Calculated properties

* gaseous RhH(OH)Cl3: ωB97M-V//ωB97X-D3(BJ) (remark: a species has a lower, rearranged form) singlet–triplet gap (ES − ET) 4.7 kJ/mol
* fluorinated monoclinic HfO2(001), with 7.6 bridging F per nm², C atom (bonded to 3 H and Si; one of 5 alike) of intact adsorbed SiMe3(NHSiMe3), coverage 0.95 per nm²: HSE06 ΔSCF on r2SCAN+rVV10 geometries (remark: its lab check passed, but had no case like this; one of several forms of this termination; the surface is metastable, as it has a lower form) BE(C 1s) relative to E_vac of the surface prior to adsorption (single-line experimental calibration) 289.74 eV
* F⁻-mediated scission of Si-N in SiF2-NH of ring SiF2NH(SiH2NH) (cluster model for silicon nitride) in water, 3 extra explicit H2O, [etchant] = 1 M, associative pathway: DLPNO-CCSD(T)/CBS//B3LYP-D4 plus ωB97M-V/SMD solvation (remark: this method missed its lab check) relative free energy of the product complex (PC) at 25 °C, with the sum of the isolated reactants set to zero -117.3 kJ/mol
* Ga2O3 with an amorphous structure, hydroxyl's O at interstitial H (charge -1; with two electrons trapped on metals): HSE06 ΔSCF on r2SCAN geometries (remark: a learned potential made the glass; without the cell's charged background, about 0.2 eV higher per unit of positive charge; some sites may ionize in a larger cell; most sites include a lasting rearrangement of the glass) avg. ΔBE(O 1s) (34 sites, vs. mean O BE of the defect-free film) 0.71 eV, minimum ΔEB(O 1s) over 34 sites, referenced to the mean for O in the defect-free film -0.19 eV, shift in O 1s core-electron binding energy (ΔCEBE) from the O average of the film without defects, maximum of 34 sites 1.95 eV, average O 1s binding energy shift of the 29 O atoms coordinated by 2 Ga, with respect to the O average in the defect-free film 0.77 eV, average O 1s binding energy shift of the 3 O atoms coordinated by 3 Ga, with respect to the O average in the defect-free film 0.51 eV